First-principles data

product complex (PC) for the ligand exchange WO(CH₃)F₃(g) + Al(CH₃)₃(g) → WO(CH₃)₂F₂(g) + Al(CH₃)₂F(g), calculated as a singlet
functional: ωB97X-V
F–Al bond length (additional bond between the reactants): 1.83 Å
Mayer bond index of the additional F–Al bond joining the two reactants: 0.59
q_Hirshfeld (first reactant fragment): -0.07 e